DFT results

OsCrO4 (C2/m)
functional: PBE+U
net magnetization: 0.32 μ_B/atom

Hf3VCN3 (Amm2), spins alternating (001) planes
functional: optB88-vdW
net magnetization: 0.00 μ_B/atom